Calculated properties

DFT (r2SCAN) gives a Cu interstitial neighboring a Zr-on-Hf substitution in monoclinic HfO2 (charge +1, atom: Cu with 4 O at 1.91 to 2.44 Å, 2 Hf at 2.57 to 2.68 Å and 1 Zr at 2.70 Å, part of the defect) a QTAIM atomic charge of Cu in the ground state of 0.64 e. r²SCAN on r²SCAN+rVV10 geometries predicts that a surface Cu atom (bonded to 9 Cu, and to W of the adsorbate; 0.1 Å above the adsorbate-free surface's top heavy atom; one of 3 alike) beside the adsorbed product of the step WCl4* → WCl3* + Cl* (earlier: WCl5 dissociates at its bond to Cl) on bare Cu(111) (coverage 1.14 per nm²) (remark: the product may have lower forms) has a Q_Bader of Cu (ground state) of 0.06 e, a QTAIM charge of Cu in the presence of the core hole, including the hole's charge of 0.56 e and an initial-state Cu 2p3/2 CLS range over like atoms (max − min) of 0.39 eV.